Simulation summary

rev-vdW-DF2 run on reaction Hf(NH2)CpCl2* → Hf(NH2)Cl2* + (Cp)* on Hf/N-terminated HfN(100) (remark: close to its periodic image, so may depend on the cell's size) finished: Hf-C bond length in the transition state (breaking bond) = 3.58 Å, absolute value of the transition-state imaginary frequency, frozen slab = 75 cm-1, net adsorbate charge at the transition state from Bader analysis = -1.09 e, zero-point energy contribution to the forward activation barrier = -0.11 eV